Calculated properties

crystal; space group; case; functional; remark; highest zone-center phonon frequency [cm-1]
orthorhombic LaLu3Se4F4; Imm2; -; PBEsol; without LO-TO splitting; 379
orthorhombic SrRhNi; Imma; -; PET-OMat-S (machine-learned potential); without LO-TO splitting; 192
monoclinic ZnSc2SeS3; Cm; -; SevenNet-0 (machine-learned potential); without LO-TO splitting; 309
orthorhombic YRu2RhB2; Cmmm; -; PET-OMat-S (machine-learned potential); without LO-TO splitting; 608
In2Ga2NSb3; P3m1; on the lattice of In2Al2NSb3; PET-OMAD-S (machine-learned potential); without LO-TO splitting; 489
tetragonal CsSrH2F; P4/mmm; at 1.5 GPa; LDA; without LO-TO splitting; 1239
orthorhombic Ba2HfTiRh2P4; C222; -; PET-OMAD-S (machine-learned potential); without LO-TO splitting; 381
tetragonal ScRhPt2; P4/mmm; -; HISS; without LO-TO splitting; 252
tetragonal Li2AuCu3; P4/mmm; -; optPBE-vdW; without LO-TO splitting; 414
trigonal SrCu2F6; P-31m; on the lattice of SrNi2F6; PET-OMat-S (machine-learned potential); without LO-TO splitting; 417
hexagonal AgCuAl2; P63mc; -; PBEsol; without LO-TO splitting; 317
orthorhombic HfCoZn; Cmcm; -0.75% uniaxial strain along [100]; SevenNet-l3i5 (machine-learned potential); without LO-TO splitting; 255
monoclinic In2TiF6; C2/m; +1.5% shear strain between [001] and [010]; PBEsol; without LO-TO splitting; 574
γ′-tetracobalt nitride; -; -1% uniaxial strain along [111]; PET-OMat-S (machine-learned potential); without LO-TO splitting; 630
trigonal SnSi2Ge3; P3m1; -; LDA; without LO-TO splitting; 393
Ta2WMo; P4/mmm; -; EAM (force field); without LO-TO splitting; 209